Q: What does PBEsol on r2SCAN geometries give for vacancy-mediated Rh diffusion in WSi2 (tungsten silicide) (I4/mmm) (on the Si sublattice, in a pair with one Si vacancy) (remark: not checked against measurements; an upper bound; activation energies built on it missed their lab check)?
A: The in-plane migration barrier, (001) plane is 0.79 eV, the upper bound on the migration barrier for three-dimensional diffusion is 2.88 eV and the maximum saddle-point energy of the dopant-moving jumps, with the lowest dopant–vacancy pair as zero is 0.25 eV.

Task: estimate the optB86b-vdW on r2SCAN geometries result for vacancy-mediated Ag diffusion in Ta2AlC (tantalum aluminum carbide) (P63/mmc) (on the Al sublattice, in a pair with one Al vacancy) (remark: not checked against measurements; activation energies built on it missed their lab check).
Answer: in-plane migration barrier, (001) plane 0.65 eV and maximum saddle-point energy of the dopant-moving jumps, with the lowest dopant–vacancy pair as zero 0.60 eV

Task: estimate the r²SCAN result for diffusion of the S_O-V_O complex in wurtzite BeO (path: the lowest for long-range travel within one plane, charge +2) (remark: not checked against measurements).
Answer: migration energy 2.56 eV

Task: estimate the RPBE on r2SCAN geometries result for Ir migration by the vacancy mechanism in TaN (P-62m) (on Ta's site, paired with a vacancy of Ta) (remark: not checked against measurements; activation energies built on it missed their lab check).
Answer: energy barrier for migration parallel to [001] 3.20 eV, upper bound on the migration barrier for three-dimensional diffusion 4.53 eV and maximum saddle-point energy of the dopant-moving jumps, with the lowest dopant–vacancy pair as zero 1.47 eV

Task: estimate the PBEsol on r2SCAN geometries result for vacancy-mediated Na diffusion in intermetallic ScAl (Pm-3m) (on the Sc sublattice, in a pair with one Sc vacancy) (remark: not checked against measurements; the whole cell distorts, so it may depend on the cell's size; an upper bound; activation energies built on it missed their lab check).
Answer: migration barrier in all three dimensions 1.75 eV and maximum saddle-point energy of the dopant-moving jumps, with the lowest dopant–vacancy pair as zero 1.15 eV

Task: estimate the GGA-PBEsol result for diffusion of the Se_As-V_As complex in ZB GaAs (path: the lowest for long-range travel, charge -2).
Answer: migration energy 2.41 eV

Q: What does optB86b-vdW on r2SCAN geometries give for vacancy-mediated Bi diffusion in TaB2 (tantalum boride) (P6/mmm) (on the Ta sublattice, in a pair with one Ta vacancy) (remark: not checked against measurements; activation energies built on it missed their lab check)?
A: The in-plane migration barrier, (001) plane is 5.80 eV, the upper bound on the migration barrier for three-dimensional diffusion is 7.44 eV and the maximum saddle-point energy of the dopant-moving jumps, with the lowest dopant–vacancy pair as zero is 2.20 eV.

Task: estimate the r²SCAN result for migration of the Pd interstitial in α-quartz GeO2 (P3121) (path: the lowest for long-range travel along one line, charge +2) (remark: not checked against measurements).
Answer: migration energy 0.89 eV

Task: estimate the r²SCAN result for diffusion of C_i along the (011) twin interface in NiSi (MnP type) (remark: not checked against measurements).
Answer: barrier height for diffusive migration along [100] 1.39 eV, barrier height for diffusive migration along [01-1] 1.58 eV, excess migration barrier over bulk for the easiest direction 0.37 eV and migration barrier in the easiest direction minus the bulk's, plus the segregation energy -0.30 eV

Q: What does PBEsol on r2SCAN geometries give for migration of the Ir interstitial in Ta2N (tantalum nitride) (P-31m) (remark: not checked against measurements; a lower, disordered structure isn't counted)?
A: The in-plane migration barrier, (001) plane is 1.03 eV, the migration barrier in all three dimensions is 2.03 eV and the solution energy at the highest saddle point, relative to bulk Ir is 7.71 eV.

Q: What does RPBE on r2SCAN geometries give for migration of the Mg interstitial in MoC (molybdenum carbide) (P-6m2) (remark: not checked against measurements)?
A: The in-plane migration barrier, (001) plane is 1.33 eV, the upper bound on the migration barrier for three-dimensional diffusion is 3.45 eV and the solution energy at the highest saddle point, relative to bulk Mg is 9.37 eV.

Task: estimate the r²SCAN result for migration of the Ni interstitial in Hf (P63/mmc) (remark: not checked against measurements; a lower path may be missing; activation energies built on it missed their lab check).
Answer: energy barrier for migration parallel to [001] 0.27 eV and upper bound on the migration barrier for three-dimensional diffusion 0.40 eV

Task: estimate the r²SCAN result for Ar migration by the interstitial mechanism in cubic Sc2O3 (Ia-3) (path: the lowest for long-range travel, charge 0) (remark: not checked against measurements).
Answer: migration energy 2.74 eV, volume of migration, defined as +∂Em/∂p 1.3 Å^3, biaxial strain sensitivity of the activation energy for migration, (001) plane, tension positive, signed minimum over orientations -96 meV/%, strain derivative of the migration barrier for biaxial strain in the (001) plane (tensile positive), maximum over orientations 88 meV/%, min. dE_m/dε over orientations (uniaxial stress ∥ [110], tensile ε > 0) -82 meV/% and maximum strain derivative of the migration barrier over orientations, uniaxial stress along [110] (tensile strain positive) 101 meV/%

Q: What does RPBE give for diffusion of the interstitial H along the coincidence interface of RuAl(110) with Ta-terminated WC-type TaN(0001) (matched at 6:10 surface cells, rotated by 24.7°, TaN strained by 1.6% and -0.5%) (remark: the same calculation in r2SCAN missed its lab check; an idealized interface)?
A: The barrier height for diffusive migration along [001] is 0.54 eV, the barrier height for diffusive migration along [1-10] is 0.54 eV, the excess migration barrier over bulk for the easiest direction is 0.35 eV and the migration barrier in the easiest direction minus the bulk's, plus the segregation energy is -0.07 eV.

Task: estimate the RPBE on r2SCAN geometries result for Ir vacancy (V_Ir) diffusion in IrSi (iridium silicide) (Pnma) (self-diffusion, lattice parameters ordered b < a < c) (remark: not checked against measurements; an upper bound; activation energies built on it missed their lab check).
Answer: migration barrier in all three dimensions 2.65 eV

Task: estimate the r²SCAN result for diffusion of the interstitial Al along the Σ13 (510)[001] symmetric tilt grain boundary in rock-salt TiN (remark: not checked against measurements).
Answer: barrier height for diffusive migration along [001] 0.66 eV